Formula  Symmetry  Case  Functional  Remark  Result
Hf3Te2  I4/mmm, no. 139  -0.75% biaxial strain in the (001) plane  HSE06+D3(BJ)  -  DOS within ~0.2 eV of EF 0.302 states/eV per atom; strain energy 2.221 meV atom⁻¹; mean in-plane normal stress in the tension-positive convention -2.041 GPa
MgPtNiAl  F-43m, no. 216  -  PET-OMat-S (machine-learned potential)  without LO-TO splitting  top zone-centre optical mode 328 cm-1